1. niobium carbide (NbC) (Fm-3m, cubic), migration of the boron interstitial: r²SCAN (remark: not checked against measurements) migration energy for three-dimensional diffusion excluding zero-point energy 1.23 eV, 3D migration energy barrier E_m with zero-point correction 1.22 eV
2. Nb adatom at a close-packed Pt(100) step: r2SCAN+rVV10 (remark: this method missed its lab check on metal adatoms; the adatom is metastable, as it's lower once it enters or rearranges the surface; the program warned about an electronic state) adsorption energy at the step foot, relative to the free atom (negative = bound) -8.601 eV
3. clean Co(0001) surface, C atom (bonded to 3 H and C; 3.8 Å above the adsorbate-free surface's top heavy atom) of intact adsorbed AlEt3, θ = 1.19 nm⁻²: r2SCAN+rVV10 (remark: partly dissociated, with a bond stretched by over 18%; at best metastable, as a reacted form is lower) d_min(C–H) 1.09 Å, maximum C–H bond length 1.10 Å, bond length d(C-C) 1.53 Å
4. gas-phase oxidative addition of HCl to Cu(acac) to give CuH(acac)Cl, acac: acetylacetonate: ωB97X-D3(BJ) (remark: a species has a lower, rearranged form; a species is a high-lying triplet, not what would really form) Cl···H separation in the product after cleavage of this bond 2.83 Å, Mayer bond index for the cleaved Cl-H bond in the product 0.05, length of the newly formed Cu–Cl bond in the product 2.12 Å, Cu-Cl Mayer BO (bond formed, product) 1.01, length of the newly formed Cu–H bond in the product 1.87 Å, Cu-H Mayer BO (bond formed, product) 0.31
5. amorphous In-Zn oxide (In:Zn = 1:5), Zn atom (neighbours O at 1.83, 1.86 and 1.95 Å; nearest metal Zn at 2.95 Å; 2.75 Å from the defect) at interstitial H (charge +1; as a hydroxyl; nearest metals Zn at 2.2 Å, Zn at 2.3 Å, Zn at 2.5 Å, Zn at 2.8 Å and Zn at 2.9 Å): r²SCAN (remark: not checked against measurements; a learned potential made the glass; without the cell's charged background, about 0.2 eV higher per unit of positive charge; with the core hole its sign may differ) Zn 1s binding energy shift in the initial-state approximation, relative to the Zn mean in the pristine film 1.14 eV, change in the atom's initial-state Zn 1s binding energy on introducing the defect 0.99 eV
6. single Sn atom on suspended single-layer 1H-MoTe2 with one V_Te in the top face, landing site when arriving from above: r2SCAN+rVV10 (remark: this method missed its lab check) atom height above the monolayer mid-plane 2.24 Å
7. adatom of tungsten on the C11b WSi2(112) surface with silicon as the topmost layer, most stable rearrangement of the surface atoms found with 1×1 periodicity: RPBE + transition-state theory with r2SCAN vibrations (remark: the same calculation in r2SCAN missed its lab check on pure metals' adatoms; its lowest form is W on Si's site plus Si adatom; a lower path may exist; may depend on the cell's size; uses lower magnetic states in which it wasn't relaxed; this form of the face wouldn't be stable in equilibrium; may not be converged with the cell's size) log10 of the mass-transfer surface diffusivity δ_s·D_s in cm^3/s across [11-1] at 100 °C, stoichiometric composition -55.1, log10 of the mass-transfer surface diffusivity δ_s·D_s in cm^3/s across [11-1] at 300 °C, stoichiometric composition -38.5, log10 of the mass-transfer surface diffusivity δ_s·D_s in cm^3/s across [11-1] at 400 °C, stoichiometric composition -33.9
8. a-In–Ga–Zn–O with cation ratio In:Ga:Zn = 1:3:6, Ga atom (bonded to 4 O; 2.93 Å from the defect) at an O vacancy holding one H (charge +1; as H on metal; the missing O was bonded to 1 Ga and 3 Zn; nearest metals Zn at 1.8 Å, Zn at 1.8 Å, Zn at 2.7 Å, Zn at 2.9 Å and Ga at 2.9 Å): r²SCAN (remark: not checked against measurements; a learned potential made the glass; includes a lasting rearrangement of the glass; without the cell's charged background, about 0.2 eV higher per unit of positive charge; with the core hole its sign may differ) Ga 1s binding energy shift in the initial-state approximation, relative to the Ga mean in the pristine film -0.25 eV, change in the atom's initial-state Ga 1s binding energy on introducing the defect -0.05 eV
9. hafnium carbide (HfC) (Fm-3m, cubic), vacancy-mediated silicon diffusion, substitutional on the Hf site, paired with V_Hf: optB86b-vdW on r2SCAN geometries (remark: not checked against measurements) impurity–vacancy binding energy (positive if attractive) 1.72 eV
10. regular-density glassy SiO2 (structure created by bond switching), one HCl molecule: transition-state theory on PBE0-D3(BJ) on r2SCAN+rVV10 geometries (remark: not checked against measurements; the glass is a bond-switching model; may hold only below about 10^5 Pa; uncertain by an order of magnitude or more; a real film may be far more permeable; in some cells the gas only turns or shifts at the saddle, or the top is approximate, as no saddle converged) log₁₀[P/(mol m⁻¹ s⁻¹ Pa⁻¹)] for the dilute gas at 25 °C, 5-cell median -34.4
11. diamond (C), F_C center, net charge +1 e: PBEsol (partly with r2SCAN force constants) + T-matrix (remark: not checked against measurements; from a small supercell, whose images affect the defect strongly) lowest resonance frequency of phonon scattering from scattering phase shifts, sharp and broad resonances alike 6.6 THz
12. Ge(111), with one H on each top Ge atom, etch step (*Ge)GeH2(OH) → *GeH + GeH(OH)(g) (GeH(OH) leaving), 1.25 nm² cell: transition-state theory on r2SCAN+rVV10 (remark: this method missed its lab check on barriers) log10(k/s⁻¹) for barrier crossing at 25 °C -12.6, log10(k/s⁻¹) for barrier crossing at 250 °C -1.1, log10(k/s⁻¹) for barrier crossing at 600 °C 5.1